DFT results

formula; symmetry; method; result
WMoTe3Se; P-6m2; r²SCAN+rVV10; "main component V_zz of the EFG tensor at W -17.4 ×10²¹ V/m²; asymmetry parameter η of the W EFG tensor 0.00; main component V_zz of the EFG tensor at Se -11.4 ×10²¹ V/m²; asymmetry parameter η of the Se EFG tensor 0.00"
Ga4 Ru4 Y3; I-43m, no. 217; r2SCAN; "main component V_zz of the EFG tensor at Ga -8.39 ×10²¹ V/m²; asymmetry parameter η of the Ga EFG tensor 0.00; absolute value of the nuclear quadrupole coupling constant of gallium 34.7 MHz; highest Ga NQR frequency 17.3 MHz"
Cu2 Ir1; P-3m1, no. 164; r2SCAN; "main component V_zz of the EFG tensor at Cu -1.78 ×10²¹ V/m²; asymmetry parameter η of the Cu EFG tensor 0.00; absolute value of the nuclear quadrupole coupling constant of copper 9.47 MHz; highest Cu NQR frequency 4.73 MHz"
Ti1 V5; Cmmm, no. 65; r2SCAN; "main component V_zz of the EFG tensor at Ti -1.12 ×10²¹ V/m²; asymmetry parameter η of the Ti EFG tensor 0.18; absolute value of the nuclear quadrupole coupling constant of titanium 6.72 MHz; highest Ti NQR frequency 1.44 MHz"
Co2 Fe1; Cmcm, no. 63; r2SCAN; "main component V_zz of the EFG tensor at Fe 1.19 ×10²¹ V/m²; asymmetry parameter η of the Fe EFG tensor 0.07"
Cu1 Mn1 Ni1 S4; Imma, no. 74; r2SCAN; "main component V_zz of the EFG tensor at Cu -0.73 ×10²¹ V/m²; asymmetry parameter η of the Cu EFG tensor 0.70; absolute value of the nuclear quadrupole coupling constant of copper 3.90 MHz; highest Cu NQR frequency 2.10 MHz; main component V_zz of the EFG tensor at Ni 2.16 ×10²¹ V/m²; asymmetry parameter η of the Ni EFG tensor 0.70"
Sr2CrMoO6; C2/m; r²SCAN+U; "main component V_zz of the EFG tensor at Sr 1.20 ×10²¹ V/m²; asymmetry parameter η of the Sr EFG tensor 0.63; absolute value of the nuclear quadrupole coupling constant of strontium 8.82 MHz; highest Sr NQR frequency 1.42 MHz; main component V_zz of the EFG tensor at Cr 1.25 ×10²¹ V/m²; asymmetry parameter η of the Cr EFG tensor 0.09"
As1 Ga2 Nb5; I4/mcm, no. 140; r2SCAN; "main component V_zz of the EFG tensor at Ga 4.06 ×10²¹ V/m²; asymmetry parameter η of the Ga EFG tensor 0.79; absolute value of the nuclear quadrupole coupling constant of gallium 16.8 MHz; highest Ga NQR frequency 9.22 MHz; main component V_zz of the EFG tensor at As 5.35 ×10²¹ V/m²; asymmetry parameter η of the As EFG tensor 0.00"